Computed values

PBE0-D3(BJ) run on gas-phase reaction AlMe2Et → AlHMe2 + C2H4 (remark: the same calculation in ωB97M-V missed its lab check; the saddle lies below the separated products) finished: activation entropy at 298 K and 1 bar (one step) = -32 J/(mol K)
HSE06 run on missing oxygen atom with 2 added hydrogen atoms near the Ge(001)/Al2O3 interface, a-Al2O3, 0.4 Å from interface 1 = upper Ge(001) surface in contact with Al2O3 (remark: one site in one model; the passivant doesn't stay bonded at the defect; includes a wider rearrangement of the stack; its rebonding leaves an atom further out short of a bond; this method missed its lab check) finished: transition level above valence band of Ge (+2/0) = 0.03 eV